Within HSE, Na₆LaBi₃ in R-3m is found to have a ΔE_f of -0.58 eV/atom.
Mn₃Co₂ in I4/mmm was studied in r²SCAN, where its volume per atom equals 12.1 Å^3/atom.